DFT results

compound	space group	theory	result
Hf5ZrIn6	Immm	DFT-r2SCAN	average Bader charge of Hf 0.79 e; average Bader charge of Zr 0.88 e; average Bader charge of In -0.80 e
CrAsO4	Cmmm	r²SCAN+U	average Bader charge of Cr 1.94 e; average Bader charge of As 2.89 e; average Bader charge of O -1.21 e
RbBeP	Pnma	r²SCAN+rVV10	average Bader charge of Rb 0.77 e; average Bader charge of Be 1.60 e; average Bader charge of P -2.36 e
LaZn3	Cmcm	DFT-r2SCAN	average Bader charge of La 1.34 e; average Bader charge of Zn -0.45 e
Tb12Re5C15	P-62m	DFT-r2SCAN	average Bader charge of Tb 1.71 e; average Bader charge of Re 0.27 e; average Bader charge of C -1.46 e
BaAuZnGe2	I-4m2	DFT-r2SCAN	average Bader charge of Ba 1.26 e; average Bader charge of Au -0.75 e; average Bader charge of Zn 0.23 e; average Bader charge of Ge -0.37 e
HgMnGa4Se8	C2	r²SCAN+rVV10	average Bader charge of Hg 0.41 e; average Bader charge of Mn 1.13 e; average Bader charge of Ga 1.07 e; average Bader charge of Se -0.73 e
Ni4PdCu3	P2/c	DFT-r2SCAN	average Bader charge of Ni 0.04 e; average Bader charge of Pd -0.40 e; average Bader charge of Cu 0.08 e
La4GaTeS2	P2/m	r²SCAN+rVV10	average Bader charge of La 1.52 e; average Bader charge of Ga -1.68 e; average Bader charge of Te -1.38 e; average Bader charge of S -1.51 e
SiAsTe3	R-3	r²SCAN+rVV10	average Bader charge of Si 0.68 e; average Bader charge of As 0.27 e; average Bader charge of Te -0.32 e
La2Zn3Si6	Cmcm	DFT-r2SCAN	average Bader charge of La 1.45 e; average Bader charge of Zn 0.08 e; average Bader charge of Si -0.53 e
Sc5Co4Ni	P4/mmm	DFT-r2SCAN	average Bader charge of Sc 1.43 e; average Bader charge of Co -1.44 e; average Bader charge of Ni -1.41 e
SrYB12	P4/mmm	DFT-r2SCAN	average Bader charge of Sr 1.51 e; average Bader charge of Y 1.96 e; average Bader charge of B -0.29 e
ZrNbC2	P4/mmm	DFT-r2SCAN	average Bader charge of Zr 1.99 e; average Bader charge of Nb 1.84 e; average Bader charge of C -1.91 e
Rb4CaNp3O12	Im-3m	r²SCAN+U	average Bader charge of Rb 0.85 e; average Bader charge of Ca 1.64 e; average Bader charge of Np 2.83 e; average Bader charge of O -1.13 e
BiNi2Te3	C2/m	r²SCAN+rVV10	average Bader charge of Bi 0.46 e; average Bader charge of Ni -0.04 e; average Bader charge of Te -0.13 e
Cu5Au6Ga	P2/m	DFT-r2SCAN	average Bader charge of Cu 0.36 e; average Bader charge of Au -0.42 e; average Bader charge of Ga 0.75 e
HoRuSi	Pnma	DFT-r2SCAN	average Bader charge of Ho 1.52 e; average Bader charge of Ru -1.24 e; average Bader charge of Si -0.28 e
Zn7GaAl4	P-3m1	DFT-r2SCAN	average Bader charge of Zn -0.28 e; average Bader charge of Ga -0.07 e; average Bader charge of Al 0.50 e
CrMnAlC	P-3m1	DFT-r2SCAN	average Bader charge of Cr 0.39 e; average Bader charge of Mn 0.51 e; average Bader charge of Al 0.52 e; average Bader charge of C -1.42 e
C32H28Cu2N4O12	P-1	r²SCAN+rVV10	average Bader charge of N -1.30 e; average Bader charge of H 0.17 e; average Bader charge of Cu 1.22 e; average Bader charge of C 0.40 e; average Bader charge of O -1.24 e
Sc3RuGe3	C2/m	DFT-r2SCAN	average Bader charge of Sc 1.52 e; average Bader charge of Ru -1.07 e; average Bader charge of Ge -1.17 e
KNaCd3O4	Cm	DFT-r2SCAN	average Bader charge of K 0.84 e; average Bader charge of Na 0.85 e; average Bader charge of Cd 1.13 e; average Bader charge of O -1.27 e
C14H18N2O5Zn	C2/c	r²SCAN+rVV10	average Bader charge of N -1.06 e; average Bader charge of H 0.11 e; average Bader charge of Zn 1.36 e; average Bader charge of C 0.36 e; average Bader charge of O -1.27 e
Sr2BiSe4	Pbam	r²SCAN+rVV10	average Bader charge of Sr 1.51 e; average Bader charge of Bi 1.17 e; average Bader charge of Se -1.05 e
Sc8CoAg2	Cm	DFT-r2SCAN	average Bader charge of Sc 0.95 e; average Bader charge of Co -3.02 e; average Bader charge of Ag -2.30 e
CoFeTi4S8	P-1	DFT-r2SCAN	average Bader charge of Co 0.80 e; average Bader charge of Fe 1.02 e; average Bader charge of Ti 1.73 e; average Bader charge of S -1.09 e
Cs3Ca2PaO6	C2/m	DFT-r2SCAN	average Bader charge of Cs 0.79 e; average Bader charge of Ca 1.58 e; average Bader charge of Pa 2.84 e; average Bader charge of O -1.39 e
TiSnTe3	Pnma	r²SCAN+rVV10	average Bader charge of Ti 1.52 e; average Bader charge of Sn 0.68 e; average Bader charge of Te -0.73 e
Y10In3As3	P-62m	DFT-r2SCAN	average Bader charge of Y 1.37 e; average Bader charge of In -2.35 e; average Bader charge of As -2.07 e
TiNiIrZn	F-43m	DFT-r2SCAN	average Bader charge of Ti 1.53 e; average Bader charge of Ni -0.32 e; average Bader charge of Ir -1.51 e; average Bader charge of Zn 0.31 e
YNiGa3Ge	I4mm	DFT-r2SCAN	average Bader charge of Y 1.62 e; average Bader charge of Ni -0.68 e; average Bader charge of Ga -0.02 e; average Bader charge of Ge -0.88 e